Within HSE06, Mn3PdO8 in R-3m is found to have a computed monolayer band gap of 3.41 eV.

Within r2SCAN+rVV10, PtTi2Se6 in C2/m is found to have a computed monolayer band gap of 0.08 eV, a computed lowest single-layer direct bandgap of 0.10 eV and a computed energy gap of an isolated layer including spin–orbit effects of 0.00 eV.

GePO3F in P21/c was studied in HSE06, where its computed monolayer band gap equals 5.77 eV.

NiFe2Br6Cl2 in P-3 was studied in HSE06, where its computed monolayer band gap equals 2.67 eV.

Within r2SCAN+rVV10, Ag3PdBr8 in R-3m is found to have a computed monolayer band gap of 0.00 eV and a computed monolayer band gap in one spin channel of 0.31 eV.

AuAlTe2 in Cc was studied in HSE06, where its computed monolayer band gap equals 2.39 eV.

Within HSE06, NiSnSe4 in C2/m is found to have a computed monolayer band gap of 0.68 eV.

Ba(SCN)Cl·H2O in Pnma was studied in r2SCAN+rVV10, where its computed monolayer band gap equals 5.04 eV and its computed lowest single-layer direct bandgap equals 5.19 eV.

Within HSE06, MgPtF6 in C2/m is found to have a computed monolayer band gap of 4.70 eV.

NpHBr5 in C2/c was studied in HSE06, where its computed monolayer band gap equals 2.56 eV.

Within r2SCAN+rVV10, Sr2N (distrontium nitride) in R-3m is found to have a computed monolayer band gap of 0.00 eV.

Y3SBr7 in P3m1 was studied in HSE06, where its computed monolayer band gap equals 4.64 eV.

Ni2PdSe6 in C2/m was studied in HSE06, where its computed monolayer band gap equals 0.62 eV.

Within HSE06, CdPoI in C2/m is found to have a computed monolayer band gap of 1.79 eV.

ScSeBr in Pmmn was studied in HSE06, where its computed monolayer band gap equals 2.50 eV.

AuI (aurous iodide) in P42/ncm was studied in HSE06, where its computed monolayer band gap equals 2.64 eV.

CdMn2Br6 in C2/m was studied in r2SCAN+U+rVV10, where its computed monolayer band gap equals 3.69 eV and its computed lowest single-layer direct bandgap equals 3.69 eV.

BiInS in C2/m was studied in HSE06, where its computed monolayer band gap equals 1.77 eV.

Within HSE06, CaAt2 (calcium astatide) in P-3m1 is found to have a computed monolayer band gap of 4.42 eV.

Within r2SCAN+rVV10, ZnSn3Sb4 in R3m is found to have a computed monolayer band gap of 0.00 eV.

MnTc2O8 in C2/m was studied in HSE06, where its computed monolayer band gap equals 2.61 eV.

Nb5Se8 in C2/m was studied in r2SCAN+rVV10, where its computed monolayer band gap equals 0.00 eV.

UZr2S6 in P-31m was studied in HSE06, where its computed monolayer band gap equals 1.77 eV.

PdS2 (palladium disulfide) in Pbca was studied in HSE06, where its computed monolayer band gap equals 2.25 eV.